crystal, symmetry, method, result
Fe7Pt8Ni, Cmmm, MACE-MPA-0 (machine-learned potential), Voigt–Reuss–Hill shear modulus 84.87 GPa; Young's modulus (Voigt–Reuss–Hill average) 223.7 GPa; VRH Poisson's ratio 0.318; polycrystalline longitudinal elastic wave velocity vl 4.618 km/s; vt (polycrystal) 2.387 km/s; Debye temperature from elastic constants 330.1 K
PtS4Zr, C2/m, r²SCAN+rVV10, enthalpy of formation -1.1 eV/atom